Computed values

Q: What does r2SCAN+rVV10 with HSE06 band edges give for Pm-3m CsBr(110) on F-43m TaRuSb(110)?
A: The VBM of CsBr relative to TaRuSb is -3.78 eV and the CBM of CsBr relative to TaRuSb is 0.535 eV.

Q: What does r2SCAN+rVV10 with HSE06 band edges give for a CaF<sub>2</sub>(110)/tetragonal BaTiO<sub>3</sub>(100) junction, fit 2?
A: The VBM of CaF<sub>2</sub> relative to BaTiO<sub>3</sub> is -2.48 eV and the CBM of CaF<sub>2</sub> relative to BaTiO<sub>3</sub> is 3.72 eV.